Calculated properties

gaseous NbO(OH), name: hydroxooxoniobium by binary-encounter-Bethe (BEB) theory on G0W0 levels//ωB97X-D3(BJ) (remark: not checked against measurements) → electron-impact total ionization cross section (TICS) at 50 eV 8.78 Å², electron-impact total ionization cross section (TICS) at 70 eV 9.31 Å², electron-impact total ionization cross section (TICS) at 100 eV 9.19 Å², electron-impact total ionization cross section (TICS) at 200 eV 7.54 Å², electron-impact total ionization cross section (TICS) at 500 eV 4.57 Å², electron-impact total ionization cross section (TICS) at 1000 eV 2.81 Å²